We ran HSE06 on r2SCAN geometries on a Ga atom (bonded to 4 O; 3.79 Å from the defect) at interstitial H (charge -1; as H on metal; nearest metals In at 1.9 Å, In at 1.9 Å, Zn at 2.9 Å, Ga at 3.1 Å and Zn at 3.7 Å) in amorphous InGaZnO4 cooled from the melt at 270 K/ps (remark: such values missed their lab check; a learned potential made the glass; usually not the lowest form at this charge) and found that its nuclear quadrupole coupling constant C_Q of ⁷¹Ga is 36.9 MHz.
We ran LAK on r2SCAN geometries on a Ga atom (bonded to 5 O; 2.92 Å from the defect) at interstitial H (charge -1; as H on metal; nearest metals Ga at 1.5 Å, Ga at 2.7 Å, Ga at 2.9 Å, Ga at 3.1 Å and Ga at 3.4 Å) in am-Ga2O3 (remark: such values missed their lab check; a learned potential made the glass; usually not the lowest form at this charge) and found that its nuclear quadrupole coupling constant C_Q of ⁷¹Ga is 22.4 MHz.